Simulation summary

DFT (PBEsol) predicts that hexagonal RuB [P-6m2] (at 3 GPa) has a cell volume per atom of 9.8 Å3/atom.
DFT (r2SCAN) predicts that tetragonal RuCaO₄ [I4₁/amd] has a net magnetization of 0.00 μ_B/atom.
AM05 gives Cd2SiTe4 [I-42m] an incompressibility of 23 GPa.
PBEsol+DMFT predicts that tetragonal Ni₇Fe₆Pt [P4/mmm] (at 1.5 GPa) has a maximum PM-phase persistent d-shell moment of 2.346 μB and a largest instantaneous d-shell moment m_inst of 2.659 μB.